amorphous SiO2 surface with 4.1 OH groups per nm², band of the bend of OH bonded to Si (mixed with the Si-O stretch of OH bonded to Si; motion of the slab's own bonds; the lower in wavenumber of 2 such; one mode per cell) at the reacting site before the step O-H* + SiHCl3 → O-SiHCl2* + HCl, 1.5 nm² surface cell
functional: DFT-PBEsol
remark: such values missed their lab check in r2SCAN+rVV10; one small patch, and a learned potential made the glass; less sure, as it couples to atoms that were held
ω_harm: 812 1/cm